Computed values

crystal, system, method, remark, result
"InGaZnO4 (amorphous, low density, 5.53 g/cm³)", "Zn atom (bonded to 4 O at 1.91 to 2.09 Å), pristine, quenched model 8", DFT-r2SCAN, such values missed their lab check; a learned potential made the glass, ⁶⁷Zn C_Q 20.0 MHz; quadrupolar asymmetry 0.32
amorphous gallium zinc oxide with an atomic Ga:Zn ratio of 1:5, "Zn atom (bonded to 4 O; 3.97 Å from the defect) at an O vacancy holding one H (charge +1; as H on metal; the missing O was bonded to 4 Zn; nearest metals Zn at 1.7 Å, Zn at 2.1 Å, Zn at 2.7 Å, Zn at 2.7 Å and Ga at 3.2 Å)", DFT-r2SCAN, such values missed their lab check; a learned potential made the glass, ⁶⁷Zn C_Q -27.9 MHz; quadrupolar asymmetry 0.59
amorphous gallium zinc oxide with an atomic Ga:Zn ratio of 1:1, "Zn atom (bonded to 5 O; 3.70 Å from the defect) at an O vacancy holding one H (charge -1; as H on metal; the missing O was bonded to 1 Ga and 3 Zn; nearest metals Ga at 1.5 Å, Zn at 1.7 Å, Zn at 1.8 Å, Zn at 2.0 Å and Ga at 3.3 Å)", HSE06 on r2SCAN geometries, "such values missed their lab check; a learned potential made the glass; metals trap two of the electrons, and in HSE06 such forms are almost never as stable as charge +1", ⁶⁷Zn C_Q -18.6 MHz
amorphous indium zinc oxide with an atomic In:Zn ratio of 1:3, "Zn atom (bonded to 4 O; 2.36 Å from the defect) at interstitial H (charge +1; as a hydroxyl; nearest metals Zn at 2.4 Å, Zn at 2.5 Å, Zn at 2.5 Å, Zn at 2.5 Å and In at 2.6 Å)", HSE06 on r2SCAN geometries, such values missed their lab check; a learned potential made the glass, ⁶⁷Zn C_Q -26.4 MHz
amorphous oxide with a metal composition of In:Ga:Zn = 1:3:6, "Zn atom (bonded to 4 O; 3.72 Å from the defect) at interstitial H (charge -1; as H on metal; nearest metals Ga at 1.6 Å, Zn at 2.1 Å, In at 2.7 Å, Zn at 3.2 Å and Ga at 3.3 Å)", DFT-r2SCAN, such values missed their lab check; a learned potential made the glass; usually not the lowest form at this charge; includes a lasting rearrangement of the glass, ⁶⁷Zn C_Q 42.6 MHz; quadrupolar asymmetry 0.24
amorphous oxide with a metal composition of In:Ga:Zn = 4:2:3, "Zn atom (bonded to 4 O; 3.49 Å from the defect) at an O vacancy holding two H (charge +2; as one H on metal and a hydroxyl; the missing O was bonded to 2 In and 2 Ga; nearest metals Ga at 1.8 Å, Ga at 2.2 Å, In at 2.4 Å, In at 2.5 Å and Zn at 3.5 Å)", LAK on r2SCAN geometries, such values missed their lab check; a learned potential made the glass, ⁶⁷Zn C_Q 18.8 MHz
amorphous oxide with a metal composition of In:Ga:Zn = 1:1:2, "Zn atom (bonded to 5 O; to 4 O without the defect; 2.60 Å from the defect) at interstitial H (charge +1; as a hydroxyl; nearest metals Zn at 2.5 Å, Zn at 2.6 Å, In at 2.8 Å, Zn at 2.8 Å and Zn at 2.9 Å)", HSE06 on r2SCAN geometries, such values missed their lab check; a learned potential made the glass, ⁶⁷Zn C_Q 15.2 MHz
amorphous indium zinc oxide with an atomic In:Zn ratio of 1:1, "Zn atom (bonded to 5 O; 3.98 Å from the defect) at interstitial H (charge -1; as H on metal; nearest metals Zn at 1.8 Å, In at 1.9 Å, Zn at 2.0 Å, Zn at 3.0 Å and In at 3.1 Å)", HSE06 on r2SCAN geometries, "such values missed their lab check; a learned potential made the glass; it may ionize in a larger cell; usually not the lowest form at this charge; the sign means little, as η is near 1", ⁶⁷Zn C_Q -16.0 MHz
amorphous oxide with a metal composition of In:Ga:Zn = 1:1:4, "Zn atom (bonded to 4 O at 1.92 to 2.05 Å), pristine, quenched model 2", HSE06 on r2SCAN geometries, such values missed their lab check; a learned potential made the glass, ⁶⁷Zn C_Q -18.7 MHz
amorphous oxide with a metal composition of In:Ga:Zn = 4:1:1, "Zn atom (bonded to 4 O at 1.92 to 2.04 Å), pristine, quenched model 4", DFT-r2SCAN, such values missed their lab check; a learned potential made the glass, ⁶⁷Zn C_Q 23.7 MHz; quadrupolar asymmetry 0.42
amorphous In-Ga-Zn oxide (In:Ga:Zn = 3:1:2), "Zn atom (bonded to 4 O at 1.88 to 2.05 Å), defect-free, quenched sample 2", DFT-r2SCAN, such values missed their lab check; a learned potential made the glass, ⁶⁷Zn C_Q -21.9 MHz; quadrupolar asymmetry 0.86
amorphous oxide with a metal composition of In:Ga:Zn = 2:1:1, "Zn atom (bonded to 4 O; 3.10 Å from the defect) at interstitial H (charge -1; as H on metal; nearest metals In at 1.8 Å, Zn at 2.0 Å, In at 2.8 Å, In at 2.9 Å and Ga at 2.9 Å)", LAK on r2SCAN geometries, such values missed their lab check; a learned potential made the glass; usually not the lowest form at this charge, ⁶⁷Zn C_Q 14.8 MHz
amorphous In-Ga-Zn oxide (In:Ga:Zn = 2:1:2), "Zn atom (with a share of the trapped electrons; neighbours O at 1.95, 2.00 and 2.09 Å; nearest metal Zn at 2.50 Å; 1.59 Å from the defect) at an O vacancy (charge 0; the missing O was bonded to 1 In, 1 Ga and 2 Zn; nearest metals Zn at 1.6 Å, Ga at 1.8 Å, Zn at 1.8 Å, In at 2.9 Å and Zn at 3.4 Å)", DFT-r2SCAN, such values missed their lab check; a learned potential made the glass, ⁶⁷Zn C_Q 14.9 MHz; quadrupolar asymmetry 0.45